Computed values

| compound | symmetry | method | result |
|---|---|---|---|
| MnPt₄Cu₃ | I4/mmm, No. 139 | DFT-r2SCAN | shortest Pt–Cu distance 2.64 Å; shortest Mn–Pt distance 2.67 Å |
| Au4GaAl | P21/c | DFT-r2SCAN | shortest Au–Ga distance 2.58 Å; shortest Au–Al distance 2.61 Å |
| Tm2Mo2C3 | C2/m | DFT-r2SCAN | shortest Mo–C distance 2.02 Å; shortest Tm–C distance 2.37 Å |
| Rb₂Np₃O₈(TeO₃)₂ | P1̄, No. 2 | DFT-r2SCAN | shortest Np–O distance 1.78 Å; shortest Te–O distance 1.87 Å; shortest Rb–O distance 2.88 Å |
| Sr₁₀Si₁₀O | Immm, No. 71 | DFT-r2SCAN | distance between nearest silicon atoms 2.37 Å; shortest Sr–O distance 2.42 Å; shortest Sr–Si distance 3.22 Å |
| Ca₃Co₂Te₂O₁₂ | P1, No. 1 | r2SCAN+U | shortest Co–O distance 1.85 Å; shortest Te–O distance 1.88 Å; shortest Ca–O distance 2.30 Å |
| Sc₃MgO | Cm, No. 8 | DFT-r2SCAN | shortest Sc–O distance 2.02 Å; distance between nearest magnesium atoms 3.18 Å |
| Ba₂SbS₃ | Immm, No. 71 | r2SCAN+rVV10 | shortest Sb–S distance 2.58 Å; shortest Ba–S distance 3.11 Å |
| RhPtAuIn | F4̄3m, No. 216 | DFT-r2SCAN | shortest Pt–Au distance 2.78 Å; shortest Rh–Au distance 2.78 Å; shortest Rh–In distance 2.78 Å |
| LiMn₂ZrSe₆ | P3̄m1, No. 164 | r2SCAN+rVV10 | shortest Mn–Se distance 2.52 Å; shortest Zr–Se distance 2.67 Å; shortest Li–Se distance 2.69 Å |
| K₂YbMoO₄(PO₄) | Ibca, No. 73 | DFT-r2SCAN | shortest P–O distance 1.53 Å; shortest Mo–O distance 1.75 Å; shortest Yb–O distance 2.25 Å; shortest K–O distance 2.69 Å |
| HgHI | C2, No. 5 | r2SCAN+rVV10 | distance between nearest hydrogen atoms 0.74 Å; distance between nearest mercury atoms 2.62 Å; shortest Hg–I distance 2.86 Å |
| Sr₃Mg₂Zn | P4/mmm, No. 123 | DFT-r2SCAN | shortest Sr–Zn distance 3.40 Å; shortest Sr–Mg distance 3.60 Å |
| SrPtH₃ | C2/c, No. 15 | DFT-r2SCAN | shortest Pt–H distance 1.64 Å; shortest Sr–H distance 2.50 Å |
| CsYHgI₆ | C2, No. 5 | r2SCAN+rVV10 | shortest Hg–I distance 2.74 Å; shortest Y–I distance 2.96 Å; shortest Cs–I distance 3.76 Å |
| Ti₄AuC₂P | P6̄m2, No. 187 | DFT-r2SCAN | shortest Ti–C distance 2.13 Å; shortest Ti–P distance 2.50 Å; shortest Ti–Au distance 2.84 Å |
| CuZnAs | F4̄3m, No. 216 | DFT-r2SCAN | shortest Cu–As distance 2.49 Å; shortest Cu–Zn distance 2.49 Å |
| Ca2Pd2Pt | Immm | DFT-r2SCAN | distance between nearest palladium atoms 2.63 Å; shortest Pd–Pt distance 2.66 Å; shortest Ca–Pd distance 2.90 Å |
| Ba₄GdPt₃O₁₂ | C2/m, No. 12 | DFT-r2SCAN | shortest Pt–O distance 1.97 Å; shortest Gd–O distance 2.23 Å; shortest Ba–O distance 2.75 Å |
| Ba₂CePuO₆ | P2₁/c, No. 14 | DFT-r2SCAN | shortest Pu–O distance 2.22 Å; shortest Ce–O distance 2.25 Å; shortest Ba–O distance 2.70 Å |
| Ra₂TaMoO₆ | Fm3̄m, No. 225 | r2SCAN+U | shortest Ta–O distance 2.01 Å; shortest Mo–O distance 2.16 Å; shortest Ra–O distance 2.94 Å |
| Cs₆Po₂O | P3̄m1, No. 164 | r2SCAN+rVV10 | shortest Cs–O distance 2.85 Å; shortest Cs–Po distance 3.95 Å |
| CsThBS4 | P21/m | r2SCAN+rVV10 | shortest B–S distance 1.91 Å; shortest Th–S distance 2.74 Å; shortest Cs–S distance 3.44 Å |
| AgPbCl₃ | Cm, No. 8 | r2SCAN+rVV10 | shortest Ag–Cl distance 2.71 Å; shortest Pb–Cl distance 2.80 Å |